Simulation summary

r2SCAN+rVV10 with HSE06 band edges predicts that the tetragonal Nb₅Ge₃(110)/cubic C(110) interface (remark: this method failed a lab check: a barrier's change between two metals on one substrate) has an electron barrier of 4.41 eV and a hole barrier of 0.891 eV.
r2SCAN+rVV10 with HSE06 band edges predicts that the cubic AcH₂(110)/monoclinic BaBiO₃(101̄) interface (remark: this method failed a lab check: a barrier's change between two metals on one substrate) has an electron barrier of -0.362 eV and a hole barrier of 0.950 eV.